DFT results

formula  space group  case  theory  remark  result
NiSi2 (nickel silicide)  Fm-3m  Co_Ni center, 1 in 8  DFT-PBE  -  N(E) within ~0.4 eV of E_F 0.261 states/eV per atom
alpha-cristobalite SiO2  P4_12_12  neutral H_i center, 24-atom cell  DFT-PBEsol  -  net spin magnetic moment per cell 1 Bohr magnetons; largest local magnetic moment (spin contribution) 0.365 Bohr magnetons
ZrN (zirconium nitride)  P6_3/mmc  -  DFT-PBEsol  doubtful  average Fermi velocity 4.751 10⁵ m/s
BaZnAsF(100)  P4/nmm  8.4 Å film  DFT-PBEsol  -  CBM depth below vacuum 2.65 eV